{"compound": "Ga3AlP2N2", "space_group": "Amm2", "method": "r2SCAN", "calculated energy gap [eV]": 0.0}
{"compound": "ilmenite CdSnO3", "space_group": "R-3", "method": "PBEsol", "remark": "without LO-TO splitting", "highest Γ-point phonon frequency [cm^-1]": 596}
{"compound": "Pt-Pd compound PtPd3", "space_group": "Cmmm", "method": "r2SCAN+D3(BJ)-ATM+SOC", "cell volume per atom [Å³/atom]": 15}
{"compound": "Rb5AgO2Te", "space_group": "P4/mmm", "method": "HSE06", "calculated energy gap [eV]": 2.4}
{"compound": "barium strontium lanthanum selenide (BaSrLa2Se6)", "space_group": "Cm", "method": "r2SCAN", "remark": "doubtful", "electron band mass [m_e]": 1.52}
{"compound": "Sr-Pd-Pt-Bi compound Sr2PdPtBi2", "space_group": "Pc", "method": "PBEsol", "cell volume per atom [Å³/atom]": 28}
{"compound": "Ti2TaSn", "space_group": "Ama2", "method": "MACE-MPA-0 (machine-learned potential)", "bulk modulus [GPa]": 130}
{"compound": "Ta-W-Ru compound Ta3W2Ru", "space_group": "P4/mmm", "method": "vdW-DF-C09", "ΔE_f [eV per atom]": -0.2}